DFT results

Calculations on RbMnAlTe3 in Cmcm with r²SCAN+rVV10 yield an average QTAIM atomic volume of Rb of 29.6 Å³, an average QTAIM atomic volume of Mn of 14.4 Å³, an average QTAIM atomic volume of Al of 8.0 Å³ and an average QTAIM atomic volume of Te of 47.7 Å³. With r2SCAN, we obtain for Sc3P2Te in P63/mmc a Sc-3d N(E_F) per eV per Sc atom of 0.47, a P-3p N(E_F) per eV per P atom of 0.030, a Te-5s N(E_F) per eV per Te atom of 0.003 and a Te-5p N(E_F) per eV per Te atom of 0.034. With r2SCAN, we obtain for Cs3F9NaPb2 in P-3m1 an interband ε_2 at 3 eV of 0.60 and an interband ε_2 at 5 eV of 0.32. With HSE06, we obtain for InNaO6Si2 in C2/c a computed E_g of 5.59 eV. Calculations on C2H8B2F6LiNO in Cmcm with HSE06 yield a computed E_g of 9.01 eV. Calculations on CuMg4Zn in I422 with r2SCAN yield a ΔE_f of -0.09 eV/atom. Calculations on CuIrMgZn in Pmmm with r2SCAN yield a volume of 13.8 Å3/atom. With r2SCAN, we obtain for N4ZnZr8 in I4/m a Zn-3d N(E_F) per eV per Zn atom of 0.017, a Zr-4d N(E_F) per eV per Zr atom of 0.81 and a N-2p N(E_F) per eV per N atom of 0.11. With r2SCAN, we obtain for Ta3W in Cm an average QTAIM charge of Ta of 0.25 e and an average QTAIM charge of W of -0.74 e. Calculations on Al5V6Zn in Immm with r2SCAN yield a second-order elastic constant C44 of 162 GPa, a second-order elastic constant C55 of 112 GPa and a second-order elastic constant C66 of 65.5 GPa. With r2SCAN, we obtain for Au4InGa2 in R-3m a plasma frequency of 7.17 eV, a r.m.s. Fermi speed of 10.7 ×10⁵ m/s, a λ × ρ_0 of 10.6 ×10⁻¹⁶ Ω m², a plasma frequency along the direction where it is lowest of 6.52 eV, a maximum plasma frequency of 7.48 eV and a ρλ product along the best axis of 9.98 ×10⁻¹⁶ Ω m². Calculations on BrCl4K5 in C2/m with r²SCAN+rVV10 shifted to the HSE06 gap yield a n_∞ of 1.56, a high-frequency dielectric constant of 2.44, a n at 589 nm of 1.58, a birefringence Δn at long wavelengths of 0.001, a birefringence at 589 nm of 0.001 and a reciprocal dispersive power of 47.